Formula  Case  Theory  Remark  Result
hydroxylated (0001) surface of wurtzite ZnO with 5.6 bridging OH groups per nm²  C atom (in C2H6GaO; bonded to 3 H and C) of the adsorbed product of the step O-GaEt2* + H2O → O-GaEt(OH)* + C2H6 (earlier: GaEt3 binds at O-H and loses Et as C2H6), coverage = 0.92/nm2  PBEsol ΔSCF on r2SCAN+rVV10 geometries  not checked against measurements; the slab has an unscreened polarization field; the product may have lower forms  C 1s core-level shift with respect to C bound to 3 H and one C in gas-phase triethylgallium -1.80 eV
bare RuAl(110)  C atom (bonded to 3 H and Zn; one of 2 alike) of intact adsorbed ZnMe2, coverage 1.00 per nm²  PBEsol ΔSCF on r2SCAN+rVV10 geometries  not checked against measurements; at best metastable, as a reacted form is lower  core-level C 1s binding-energy shift (relative to C bonded to 3 H and Zn in gaseous ZnMe2, after adding the adsorbate-free surface's work function) -1.51 eV
hydroxylated monoclinic HfO2(-111) surface (2.3 terminal OH/nm², 2.3 bridging OH/nm²)  C atom (in C13H17Hf; bonded to 3 H and C; one of 2 alike) of the adsorbed product of the step O-H* + Hf(MeCp)2Me(OMe) → O-Hf(MeCp)2Me* + MeOH, coverage = 0.76/nm2  HSE06 ΔSCF on r2SCAN+rVV10 geometries  not checked against measurements; the product may have lower forms  core-level C 1s binding-energy shift (relative to C bonded to 3 H and C in gaseous Hf(MeCp)2Me(OMe)) -0.65 eV
structurally distorted (100)-oriented cubic TaN with a bare surface  C atom (bonded to H and 2 O, and to N of the surface) of intact adsorbed HCOOH, coverage = 0.65/nm2  RPBE ΔSCF on r2SCAN+rVV10 geometries  not checked against measurements; the thin slab distorts; the surface is metastable, as it has a lower form; the slab is probably too thin, so it may be 0.4 eV off; at best metastable, as a reacted form is lower  ΔBE(C 1s) vs. C bonded to H and 2 O in HCOOH(g) (adsorbate-free surface work function added) -3.68 eV
CoSi2(111) without adsorbates, its outer trilayer consisting of one Co plane between two Si planes  C atom (bonded to 3 F, and to Si of the surface) of intact adsorbed CF3, coverage = 0.91/nm2  r2SCAN ΔSCF on r2SCAN+rVV10 geometries  not checked against measurements; at best metastable, as a reacted form is lower  ΔBE(C 1s) vs. C bonded to 4 H in gas-phase CH4, after adding the work function Φ of the adsorbate-free surface 4.19 eV; initial-state C 1s CLS vs C bonded to 4 H in CH4(g), after adding Φ of the adsorbate-free surface 7.24 eV; final-state (FS) term of the C 1s CLS (ref. C bound to 4 H in CH4 gas, adsorbate-free surface WF added) -3.05 eV
(111) face of TiN with a full O adlayer, one-third H-capped, occupying the positions of the missing next N layer  C atom (in C7H18NSi, which has no bond to the surface; bonded to 2 H and 2 C; one of 2 alike) of reacted trimethyl(pyrrolidino)silane (turned into C7H18NSi (with H from the slab, with no bond to the surface)), coverage = 1.08/nm2  r2SCAN ΔSCF on r2SCAN+rVV10 geometries  not checked against measurements; an idealized termination; other products may be lower; the hole is probably overscreened in this small cell; a charge-transfer final state, so the main line may lie higher  core-level C 1s binding-energy shift (relative to C bonded to 2 H and 2 C in gaseous SiMe3(NC4H8), after adding the adsorbate-free surface's work function) -0.30 eV; final-state (screening) part of the C 1s shift (relative to C bonded to 2 H and 2 C in gaseous SiMe3(NC4H8), after adding the adsorbate-free surface's work function) -1.44 eV
a-InGaZnO4 with OH coverage of 6.9 nm⁻²  C atom (bonded to 3 H and N; one of 4 alike) of intact adsorbed SiMe2(NMe2)2, coverage = 0.86/nm2  HSE06 ΔSCF on r2SCAN+rVV10 geometries  not checked against measurements; one small patch, and a learned potential made the glass; the surface is metastable, as it has a lower form; a bond of the surface opens  change in C 1s binding energy from that of C bonded to one N and 3 H in bis(dimethylamino)dimethylsilane vapour -0.47 eV
clean MgO(100)  C atom (in C5H7O2; bonded to H and 2 C) of reacted acetylacetone (enol) (split into C5H7O2 (on Mg) and H (on O)), coverage = 0.71/nm2  PBEsol ΔSCF on r2SCAN+rVV10 geometries  not checked against measurements; other products may be lower  BE(C 1s) − BE(C 1s of C bonded to H and 2 C in Hacac gas) -1.77 eV
a-SiO2 with OH coverage of 4.1 nm⁻²  C atom (in C2H7OSi; bonded to 3 H and Si; one of 2 alike) of the adsorbed product of the step O-SiMe2(NMe2)* + H2O → O-SiMe2(OH)* + HNMe2 (earlier: SiMe2(NMe2)2 binds at O-H and loses NMe2 as HNMe2), coverage = 0.69/nm2  PBEsol ΔSCF on r2SCAN+rVV10 geometries  not checked against measurements; one small patch, and a learned potential made the glass; the surface is metastable, as it has a lower form; the product may have lower forms  change in C 1s binding energy from that of C bonded to one Si and 3 H in bis(dimethylamino)dimethylsilane vapour 0.34 eV
(0001)-oriented β-Si3N4 with surface concentrations of 6.0 × 10¹⁴ OH/cm² and 6.0 × 10¹⁴ NH/cm²  C atom (in C8H25HfN4; bonded to 3 H and N; C-N 1.48 Å; one of 2 alike) of reacted Hf(NMe2)4 (turned into C8H25HfN4 (with H from the slab, on O)), coverage = 0.67/nm2  HSE06 ΔSCF on r2SCAN+rVV10 geometries  not checked against measurements; the surface is metastable, as it has a lower form; other products may be lower  C 1s binding energy shift relative to C bonded to 3 H and one N in gas-phase TDMAH 0.60 eV
clean GaAs(110)  C atom (in C2H6In; bonded to 3 H and In; one of 2 alike) of reacted InMe3 (split into C2H6In (on As) and CH3 (on Ga)), coverage = 0.74/nm2  HSE06 ΔSCF on r2SCAN+rVV10 geometries  not checked against measurements; other products may be lower  C 1s binding energy shift with respect to C bound to 3 H and one In in gaseous trimethylindium -0.79 eV
Ru(0001) slab with H adatoms in threefold fcc sites at full monolayer coverage  C atom (in C2H7N, which has no bond to the surface; bonded to 3 H and N; one of 2 alike) of reacted Sn(NMe2)4 (split into C6H18N3Sn (on Ru) and C2H7N (with H from the slab, with no bond to the surface)), coverage = 0.99/nm2  PBEsol ΔSCF on r2SCAN+rVV10 geometries  not checked against measurements; other products may be lower; a charge-transfer final state, so the main line may lie higher  work-function-corrected C 1s binding energy shift (adsorbate-free surface Φ added) from C bonded to 3 H and N in tetrakis(dimethylamido)tin(IV) vapour -0.58 eV
Si(100)-(2×1) with the dangling bond of every dimer atom saturated by one Cl  C atom (bonded to H, C and N; one of 2 alike) of intact adsorbed imidazole, coverage = 0.85/nm2  HSE06 ΔSCF on r2SCAN+rVV10 geometries  not checked against measurements; a bond of the surface opens; less sure, as electrons probably drifted into a level that the hole pulls down  core-level C 1s binding-energy shift (relative to C bonded to H, C and N in gaseous imidazole, 1.37 and 1.37 Å from its heavy neighbours) 1.00 eV
a-Al2O3 with OH coverage of 7.2 nm⁻²  C atom (in CH3Cl2Si; bonded to 3 H and Si) of reacted SiMeCl3 (split into CH3Cl2Si (on O) and Cl (with no bond to the surface)), coverage = 0.90/nm2  PBEsol ΔSCF on r2SCAN+rVV10 geometries  not checked against measurements; one small patch, and a learned potential made the glass; the surface is metastable, as it has a lower form; other products may be lower  core-level C 1s binding-energy shift (relative to C bonded to 3 H and Si in gaseous SiMeCl3) -1.36 eV
4H-SiC  substitutional Nb on the Si site, 4H polytype, charge +1, on the Si site with 4 C at 1.88 to 1.89 Å, atom: C with 4 Si at 1.90 to 1.93 Å, 3.0 Å from the defect  r2SCAN ΔSCF  such values missed their lab check  C 1s XPS chemical shift vs. the equivalent site in the defect-free crystal 0.59 eV; C 1s core-level binding energy shift relative to the average over C sites in the perfect crystal 0.61 eV; initial-state component of the carbon 1s XPS chemical shift, referenced to the same crystallographic site in the defect-free host 0.69 eV; final-state contribution to the C 1s core-level shift relative to the same site in the perfect crystal -0.10 eV
Mo(110), with half a layer of O in threefold hollows (2×1)  C atom (in C2H5; bonded to 2 H and C, and to 2 Mo of the surface) of reacted ZnEt2 (split into C2H5Zn (on Mo) and C2H5 (on Mo)), coverage 0.89 per nm²  PBEsol ΔSCF on r2SCAN+rVV10 geometries  not checked against measurements; other products may be lower  core-level C 1s binding-energy shift (relative to C bonded to 2 H, C and Zn in gaseous ZnEt2, after adding the adsorbate-free surface's work function) -0.81 eV